Within r2SCAN ΔSCF on r2SCAN+rVV10 geometries, a surface Si atom (bonded to O and 2 Si, and to C of the adsorbate; 1.4 Å below the adsorbate-free surface's top heavy atom) beside reacted CO (inserted into a surface Si-Si bond) on OH/H-terminated Si(100)-(2×1) (one of each per dimer, all OH on the same side of the dimer row) (surface concentration Γ = 0.85 nm⁻²) (remark: other products may be lower) is found to have a Si 2p3/2 core ionization energy (relative to the vacuum level of the surface with no adsorbate, calibrated using one experimental peak) of 104.50 eV, a Si 2p3/2 binding energy shift relative to the substrate peak of 0.93 eV, a Si 2p3/2 XPS shift due to initial-state effects, measured from the substrate's own peak of 0.41 eV and a screening component of the substrate-referenced silicon 2p3/2 binding-energy shift of 0.52 eV.
Within RPBE ΔSCF on r2SCAN+rVV10 geometries, a surface Si atom (bonded to 4 Ni and Si, and to Cl of the adsorbate; 0.1 Å above the adsorbate-free surface's top heavy atom) beside reacted PCl3 (split into Cl2P (on Ni and Si) and Cl (on Si)) on clean (010) face of orthorhombic NiSi (Pnma, shortest axis b) (surface concentration Γ = 0.89 nm⁻²) (remark: its lab check passed, but had no case like this; the thin slab distorts; the surface is metastable, as it has a lower form; other products may be lower) is found to have a Si 2p3/2 BE (vs. E_F, one-point calibration to experiment) of 99.92 eV and a Si 2p3/2 binding energy shift relative to the substrate peak of 0.25 eV.